Task: estimate the PBEsol on r2SCAN geometries result for solute Sc atoms in hexagonal VN (space group P-6m2, no. 187) (element-rich limits at μ<sub>i</sub> = μ<sub>i</sub>(pure element) or where a vacancy formation energy reaches zero, other compounds neglected) (remark: the same calculation in r2SCAN missed its lab check; this route is in doubt).
Answer: activation energy for V-vacancy-mediated diffusion at equilibrium under V-rich conditions, referenced to the most stable site 6.85 eV and equilibrium activation energy for diffusion by the V vacancy mechanism, relative to its most stable site (N-rich limit) 4.09 eV

Q: What does RPBE on r2SCAN geometries give for dissolved K in V2N (space group P-31m) (rich limits set by the pure elements or spontaneous vacancies, ignoring other compounds) (remark: the same calculation in r2SCAN missed its lab check)?
A: The activation energy for V-vacancy-mediated diffusion at equilibrium under V-rich conditions, referenced to the most stable site is 4.18 eV and the equilibrium activation energy for diffusion by the V vacancy mechanism, relative to its most stable site (N-rich limit) is 2.91 eV.